2H-NbS2 (space group P63/mmc), S migration by the vacancy mechanism, charge: -2, path: the easiest by r2SCAN+rVV10 on a learned potential's paths => migration barrier 0.94 eV